{"formula": "non-crystalline SiAlOxNy (Si:Al = 95:5, O:N = 56:44)", "xc": "r2SCAN with HSE06's shift", "remark": "a learned potential made the glass", "calculated Tauc gap [eV]": 5.00, "refractive index at 633 nm": 1.725}
{"formula": "non-crystalline Ge0.16Te0.36S0.48", "xc": "r2SCAN with HSE06's shift", "remark": "a learned potential made the glass; this method failed a lab check: Tauc gap, between like materials", "calculated Tauc gap [eV]": 0.988}
{"formula": "amorphous Si95Ba5 oxide", "xc": "r2SCAN with HSE06's shift", "remark": "a learned potential made the glass", "calculated Tauc gap [eV]": 7.11, "refractive index at 633 nm": 1.502}
{"formula": "amorphous Ge25As5S45Te25", "xc": "r2SCAN with HSE06's shift", "remark": "a learned potential made the glass; this method failed a lab check: Tauc gap, between like materials", "calculated Tauc gap [eV]": 1.23}